Computed values

| Compound | Case | Theory | Remark | Energy relative to the wurtzite phase [meV per formula unit] |
|---|---|---|---|---|
| GaN in the NaCl (B1) structure containing 4.17% zinc and 2.08% niobium on the metal sites | zero stress, one Ga45Zn2NbN48 special quasirandom structure (SQS) | HSE06 on r2SCAN+rVV10 geometries | the same calculation in r2SCAN+rVV10 missed its lab check | 895.0 |